Computed values

According to r²SCAN, a neutral vacancy on the Al sublattice in InGaAl₂P₄ [Amm2] (32-atom supercell) has a total magnetization of the cell of 1 Bohr magnetons and a maximum local spin moment of 0.226 Bohr magnetons.

At the r²SCAN level, Ge substituting for In in In₂Al₃P₅ [C2] (1 out of 6) shows a total magnetization of the cell of 1 Bohr magnetons and a maximum local spin moment of 0.142 Bohr magnetons.

According to r2SCAN+D3(BJ)-ATM, a neutral vacancy on the Hf sublattice in HfTiSi₂O₈ [C222] (48-atom supercell) has a total magnetization of the cell of 4 Bohr magnetons and a maximum local spin moment of 0.954 Bohr magnetons.

At the HSE level, a neutral As-on-In antisite defect (site 7 of 7) in In₇GaAsSb₇ [Cm] (48-atom supercell) (remark: doubtful) shows a total magnetization of the cell of 0.500 Bohr magnetons and a maximum local spin moment of 0.060 Bohr magnetons.

According to vdW-DF-C09, Sc substituting for Ti (site 2 of 2) in barium titanate (BaTiO₃) [C222₁] (1 out of 6) (remark: doubtful) has a total magnetization of the cell of 0.000 Bohr magnetons and a maximum local spin moment of 0.000 Bohr magnetons.

According to r²SCAN, N substituting for O (site 3 of 4) in Cu₄In₃GaO₈ [P2/m] (1 out of 16) has a total magnetization of the cell of 1 Bohr magnetons and a maximum local spin moment of 0.180 Bohr magnetons.

At the AM05 level, Fe substituting for Pd in atokite (Pd₃Sn) (1 out of 24) (remark: doubtful: the moment doesn't fit the electron count, so bands are partly filled on this k-mesh) shows a total magnetization of the cell of 3.112 Bohr magnetons and a maximum local spin moment of 2.971 Bohr magnetons.

According to r2SCAN+rVV10, a neutral vacancy on the Cl sublattice in Li₃ClI₂ [Imm2] (30-atom supercell) has a total magnetization of the cell of 1 Bohr magnetons and a maximum local spin moment of 0.069 Bohr magnetons.

According to r2SCAN+D3(BJ), Cr substituting for Ag in AgNCO [Cmcm] (12.5% Cr) has a total magnetization of the cell of 4.998 Bohr magnetons and a maximum local spin moment of 3.645 Bohr magnetons.

According to r²SCAN, N substituting for C in Mn2ZnC [R-3m] (1 in 7) (remark: doubtful) has a total magnetization of the cell of 34.97 Bohr magnetons.

According to BEEF-vdW, a neutral Mn interstitial in VMn2Se3 [Pm] (24-atom cell) (remark: doubtful: the moment doesn't fit the electron count, so bands are partly filled on this k-mesh) has a total magnetization of the cell of 2.661 Bohr magnetons and a maximum local spin moment of 3.750 Bohr magnetons.

According to GGA-PBEsol, Pb substituting for Ga in YGaAl2N4 [Pm] (1 in 4) has a total magnetization of the cell of 0.926 Bohr magnetons and a maximum local spin moment of 0.173 Bohr magnetons.

According to GGA-PBEsol, Sb substituting for S (next to 4 Cd) in Cd₃HgS₄ [P4̄m2] (1 out of 16) (remark: doubtful) has a total magnetization of the cell of 0.333 Bohr magnetons and a maximum local spin moment of 0.097 Bohr magnetons.

At the r²SCAN level, a neutral Cu-on-Ca antisite defect in Ca₂CoCuN₂ [Pmmm] (24-atom supercell) (remark: doubtful: the moment doesn't fit the electron count, so bands are partly filled on this k-mesh) shows a total magnetization of the cell of 0.688 Bohr magnetons and a maximum local spin moment of 1.653 Bohr magnetons.

At the r2SCAN+rVV10 level, N substituting for O (site 1 of 3) in FeSeO4 [Pmn21] (3.12% N) (remark: not the ground state) shows a total magnetization of the cell of 33 Bohr magnetons and a maximum local spin moment of 3.671 Bohr magnetons.

According to SCAN+rVV10, a neutral vacancy on the Ba sublattice in BaMnPtO₆ [P312] (54-atom supercell) has a total magnetization of the cell of 4 Bohr magnetons and a maximum local spin moment of 2.510 Bohr magnetons.